Crystal & Case & Method & E_strain [meV/atom] & Average in-plane stress (tensile positive) [N/m] \\
\hline
MoSSe & sheet, +2% biaxial strain in its plane & DFT-LDA & 11.63 & 3.042 \\